r2SCAN+rVV10 predicts that RbBi2 [Fd-3m] has a bulk modulus of 34 GPa. r²SCAN predicts that ZnGe(SO4)3 [R3c, #161] has a bulk modulus of 74 GPa.